DFT results

Within r2SCAN+U, Cu2ZrO4 (I4_1/a) is found to have a theoretical density of 6.57 g/cm^3 and an energy above the lowest-energy combination of other phases of 34 meV atom⁻¹.
Within r2SCAN, SrFe2Al4Si2 (P4/mmm) is found to have a theoretical density of 4.14 g/cm^3, an energy above the lowest-energy combination of other phases of 102 meV atom⁻¹, an E_coh of 4.10 eV per atom and a N(E_F) of 0.36 per eV per atom.
Zr2VCo (Pnma) was studied in r2SCAN, where its theoretical density equals 6.85 g/cm^3, its energy above the lowest-energy combination of other phases equals 228 meV atom⁻¹, its E_coh equals 5.13 eV per atom and its N(E_F) equals 0.82 per eV per atom.
BaFeN3 (Cmcm) was studied in r2SCAN, where its theoretical density equals 5.15 g/cm^3, its energy above the lowest-energy combination of other phases equals -72 meV atom⁻¹ and its E_coh equals 4.75 eV per atom.
Within r2SCAN, HfTiNb4 (P4/mmm) is found to have a theoretical density of 8.92 g/cm^3, an energy above the lowest-energy combination of other phases of 57 meV atom⁻¹, an E_coh of 6.08 eV per atom and a N(E_F) of 1.68 per eV per atom.
NaMnTe2 (Pc) was studied in r2SCAN, where its theoretical density equals 4.48 g/cm^3, its energy above the lowest-energy combination of other phases equals 167 meV atom⁻¹, its E_coh equals 2.80 eV per atom and its N(E_F) equals 0.17 per eV per atom. In experiments on NaMnTe2 (P3m1), the density is 4.068 g/cm³ (single crystal, X-ray density, single-crystal X-ray diffraction).
Within r2SCAN+rVV10, LiVCl6 (R-3) is found to have a theoretical density of 2.66 g/cm^3, an energy above the lowest-energy combination of other phases of 49 meV atom⁻¹ and an E_coh of 3.24 eV per atom.
Within r2SCAN, PbLaBi3Si3O13 (P6_3) is found to have a theoretical density of 7.02 g/cm^3, an energy above the lowest-energy combination of other phases of 12 meV atom⁻¹ and an E_coh of 5.46 eV per atom.
Within r2SCAN+rVV10, K2CaBi2 (P4/mbm) is found to have a theoretical density of 4.61 g/cm^3, an energy above the lowest-energy combination of other phases of 119 meV atom⁻¹ and an E_coh of 2.43 eV per atom.
Ge2Te3 (C2) (no spin) was studied in r2SCAN+rVV10, where its theoretical density equals 5.19 g/cm^3 and its E_coh equals 3.15 eV per atom.
LiCoO2 (Pnma) was studied in r2SCAN, where its theoretical density equals 5.31 g/cm^3, its energy above the lowest-energy combination of other phases equals 55 meV atom⁻¹ and its E_coh equals 4.69 eV per atom. Experiment gives LiCoO2 (α-NaFeO2 type, R-3m) a density of 5.1 g/cm³ (theoretical (X-ray) density).
Within r2SCAN+U, NiGaO3 (P-1) is found to have a theoretical density of 6.21 g/cm^3 and an energy above the lowest-energy combination of other phases of 113 meV atom⁻¹.
Within r2SCAN, MgPtO3 (P2_1/c) is found to have a theoretical density of 8.62 g/cm^3, an energy above the lowest-energy combination of other phases of 48 meV atom⁻¹ and an E_coh of 4.73 eV per atom.
Within r2SCAN, HfW2O8 (P213) is found to have a theoretical density of 5.81 g/cm^3, an energy above the lowest-energy combination of other phases of 40 meV atom⁻¹ and an E_coh of 6.77 eV per atom.
Within PBEsol, HgIn (Pm-3m) is found to have a theoretical density of 10.71 g/cm^3 and a N(E_F) of 0.47 per eV per atom.
Within r2SCAN, BaSrHgGe (P4/nmm) is found to have a theoretical density of 6.50 g/cm^3, an energy above the lowest-energy combination of other phases of 8 meV atom⁻¹ and an E_coh of 2.69 eV per atom.
Within r2SCAN, PbNb2O6 (P-31c) is found to have a theoretical density of 6.20 g/cm^3, an energy above the lowest-energy combination of other phases of 21 meV atom⁻¹ and an E_coh of 6.20 eV per atom. When PbNb2O6 (phase not stated) is measured, the density is 6.6 g/cm³ (298 K).
Ta2VWSe6 (P6_322) was studied in r2SCAN, where its theoretical density equals 8.83 g/cm^3, its energy above the lowest-energy combination of other phases equals 45 meV atom⁻¹ and its E_coh equals 5.22 eV per atom.
YbMg5Pd (Cmcm) was studied in r2SCAN, where its theoretical density equals 4.27 g/cm^3, its E_coh equals 2.40 eV per atom and its N(E_F) equals 0.583 per eV per atom.
Within r2SCAN, Si31C33 (P-43m) is found to have a theoretical density of 3.23 g/cm^3, an energy above the lowest-energy combination of other phases of 51 meV atom⁻¹ and an E_coh of 6.43 eV per atom.
NiFeF4 (Cmmm) was studied in r2SCAN+U, where its theoretical density equals 4.52 g/cm^3 and its energy above the lowest-energy combination of other phases equals 9 meV atom⁻¹.
LuNbO3 (Ima2) (no spin) was studied in r2SCAN+rVV10, where its theoretical density equals 8.64 g/cm^3 and its E_coh equals 7.29 eV per atom.
Within r2SCAN+U, Cu2Ta3NbO11 (Cc) is found to have a theoretical density of 7.43 g/cm^3 and an energy above the lowest-energy combination of other phases of 24 meV atom⁻¹.
Ir4Pd4Ge (I4/mmm) was studied in r2SCAN, where its theoretical density equals 16.15 g/cm^3, its energy above the lowest-energy combination of other phases equals 305 meV atom⁻¹, its E_coh equals 5.32 eV per atom and its N(E_F) equals 0.95 per eV per atom.
Pd2PtAl6 (P4/mmm) was studied in r2SCAN, where its theoretical density equals 6.12 g/cm^3, its energy above the lowest-energy combination of other phases equals 56 meV atom⁻¹, its E_coh equals 4.65 eV per atom and its N(E_F) equals 0.39 per eV per atom.
Mg2TiWN4 (I-4m2) was studied in r2SCAN, where its theoretical density equals 7.25 g/cm^3, its energy above the lowest-energy combination of other phases equals 174 meV atom⁻¹, its E_coh equals 5.55 eV per atom and its N(E_F) equals 0.28 per eV per atom.
Within r2SCAN, Cs3KRe2N6 (Cm) is found to have a theoretical density of 5.37 g/cm^3, an energy above the lowest-energy combination of other phases of 13 meV atom⁻¹ and an E_coh of 4.37 eV per atom.
PdTc2O8 (P-4) was studied in vdW-DF3-opt2, where its theoretical density equals 3.90 g/cm^3 and its energy above the lowest-energy combination of other phases equals 18 meV atom⁻¹.
Within r2SCAN, Li5B4 (P-3m1) is found to have a theoretical density of 1.13 g/cm^3, an energy above the lowest-energy combination of other phases of 56 meV atom⁻¹, an E_coh of 3.79 eV per atom and a N(E_F) of 0.21 per eV per atom.
Within r2SCAN, HfAl4C4 (P-3m1) is found to have a theoretical density of 5.28 g/cm^3, an energy above the lowest-energy combination of other phases of 15 meV atom⁻¹ and an E_coh of 6.09 eV per atom.
Within r2SCAN+rVV10, Pb4Bi3 (R-3) is found to have a theoretical density of 10.89 g/cm^3, an energy above the lowest-energy combination of other phases of 21 meV atom⁻¹, an E_coh of 2.84 eV per atom and a N(E_F) of 0.43 per eV per atom.
Within r2SCAN, CaGeN2 (Pca21) is found to have a theoretical density of 4.32 g/cm^3, an energy above the lowest-energy combination of other phases of -141 meV atom⁻¹ and an E_coh of 4.67 eV per atom.